- zinc oxide ZnO, Mo_Zn, charge +3, spin 1/2, about Cs symmetry, nucleus: O with 4 Zn at 1.94 to 1.98 Å, 4.02 Å from the atom with the most spin, mean of 2 alike: r2SCAN on HSE06 geometries net spin on the atom (in its Voronoi cell) 0.003 electrons
- β-Si3N4 [P63/m], interstitial Ir, charge -2, spin 1/2, about C3h symmetry, nucleus: Si with 4 N at 1.73 to 1.75 Å, 3.09 Å from the atom with the most spin, mean of 6 alike: DD-PBE0 on HSE06 geometries (remark: this charge is never the stable one) net spin on the atom (in its Voronoi cell) 0.001 electrons
- zircon-type HfSiO4, V_O–La_Hf center, charge -2, spin 1/2, about Cs symmetry, nucleus: Hf with 7 O at 2.10 to 2.28 Å, with the most spin: DFT-HSE06 net spin on the atom (in its Voronoi cell) 0.399 electrons, net s spin on the atom (in its PAW sphere) 0.007 electrons, net p spin on the atom (in its PAW sphere) 0.008 electrons, net d spin on the atom (in its PAW sphere) 0.301 electrons
- Si, Se_Si–In_Si center, charge 0, spin 1/2, about C3v symmetry, nucleus: Si with 4 Si at 2.36 Å, 3.71 Å from the atom with the most spin, mean of 6 alike: PBEsol on HSE06 geometries (remark: probably depends on the cell's size) net spin on the atom (in its Voronoi cell) 0.013 electrons